First-principles data

Q: What does GGA-PBE give for a SnGeTe$_2$(11$\bar{2}$0) slab (space group #160) (thickness t = 10.7 Å)?
A: The ionization potential is 4.3 eV.

Task: estimate the HSE result for the (11-20) surface of Sn2STe (space group R-3m) (4.3 Å film).
Answer: ionization potential 5.1 eV

Task: estimate the GGA-PBEsol result for a freestanding sheet of Ga$_3$Te$_2$Se.
Answer: ionization potential 5.1 eV

Task: estimate the HSE06@PBE result for a Be$_3$ZnSTeSe$_2$(010) slab (space group #8) (thickness t = 3.8 Å).
Answer: ionization potential 6.1 eV

Q: What does HSE give for Zn substituting for Sb in a sheet of BiSbSeTe2 (14.3% Zn) (remark: doubtful)?
A: The ionization potential is 5.7 eV.

Task: estimate the rev-vdW-DF2 result for a freestanding sheet of Hf$_2$TiS$_3$Se$_3$ (space group #8) (2-layer).
Answer: ionization potential 5.8 eV

Task: estimate the GGA-PBE result for a Tl$_2$CO(11$\bar{2}$0) slab (space group #156) (thickness t = 7.7 Å).
Answer: ionization potential 5.0 eV

Task: estimate the GGA-PBEsol result for a β-Ge$_3$N$_4$(0001) slab (space group #176) (thickness t = 7.7 Å).
Answer: ionization potential 6.0 eV